Simulation summary

* CsI (Fm-3m): r²SCAN+rVV10 average atomic basin volume of cesium from Bader analysis 42.5 Å3, average atomic basin volume of iodine from Bader analysis 64.2 Å3
* MgAl2O4 (R3m): r²SCAN average atomic basin volume of magnesium from Bader analysis 4.8 Å3, average atomic basin volume of aluminum from Bader analysis 3.3 Å3, average atomic basin volume of oxygen from Bader analysis 13.7 Å3
* La2Rh3AlSi4 (P-4m2): r²SCAN average atomic basin volume of lanthanum from Bader analysis 20.2 Å3, average atomic basin volume of rhodium from Bader analysis 20.9 Å3, average atomic basin volume of aluminum from Bader analysis 8.2 Å3, average atomic basin volume of silicon from Bader analysis 17.1 Å3
* LiRhTiO$_4$ (Imma): r²SCAN average atomic basin volume of lithium from Bader analysis 3.2 Å3, average atomic basin volume of rhodium from Bader analysis 12.0 Å3, average atomic basin volume of titanium from Bader analysis 6.8 Å3, average atomic basin volume of oxygen from Bader analysis 13.0 Å3
* SrAg$_8$Al$_4$ (I4/mmm): r²SCAN average atomic basin volume of strontium from Bader analysis 17.9 Å3, average atomic basin volume of silver from Bader analysis 21.0 Å3, average atomic basin volume of aluminum from Bader analysis 12.7 Å3
* Ba$_2$PtO$_3$ (Immm): r²SCAN average atomic basin volume of barium from Bader analysis 23.3 Å3, average atomic basin volume of platinum from Bader analysis 19.0 Å3, average atomic basin volume of oxygen from Bader analysis 13.4 Å3
* K3TlF4 (Amm2): r²SCAN average atomic basin volume of potassium from Bader analysis 19.7 Å3, average atomic basin volume of thallium from Bader analysis 28.6 Å3, average atomic basin volume of fluorine from Bader analysis 17.3 Å3
* AcCuPuO$_6$ (C2): r²SCAN+U average atomic basin volume of copper from Bader analysis 9.5 Å3, average atomic basin volume of actinium from Bader analysis 22.8 Å3, average atomic basin volume of plutonium from Bader analysis 12.9 Å3, average atomic basin volume of oxygen from Bader analysis 15.0 Å3
* C$_{14}$H$_7$Cl$_2$FN$_2$O$_3$ (P$\bar{1}$): r²SCAN+rVV10 average atomic basin volume of carbon from Bader analysis 9.0 Å3, average atomic basin volume of hydrogen from Bader analysis 5.6 Å3, average atomic basin volume of oxygen from Bader analysis 16.3 Å3, average atomic basin volume of nitrogen from Bader analysis 13.9 Å3, average atomic basin volume of chlorine from Bader analysis 30.8 Å3, average atomic basin volume of fluorine from Bader analysis 13.9 Å3
* HgC4N2H4Cl2 (Imma): r²SCAN+rVV10 average atomic basin volume of mercury from Bader analysis 19.2 Å3, average atomic basin volume of carbon from Bader analysis 10.4 Å3, average atomic basin volume of nitrogen from Bader analysis 12.1 Å3, average atomic basin volume of hydrogen from Bader analysis 5.5 Å3, average atomic basin volume of chlorine from Bader analysis 29.9 Å3
* Gd$_6$CoTe$_2$ (P$\bar{6}$2m): r²SCAN+rVV10 average atomic basin volume of gadolinium from Bader analysis 23.4 Å3, average atomic basin volume of cobalt from Bader analysis 28.0 Å3, average atomic basin volume of tellurium from Bader analysis 37.1 Å3
* perovskite strontium cerium oxide: r²SCAN average atomic basin volume of strontium from Bader analysis 17.2 Å3, average atomic basin volume of cerium from Bader analysis 15.6 Å3, average atomic basin volume of oxygen from Bader analysis 15.6 Å3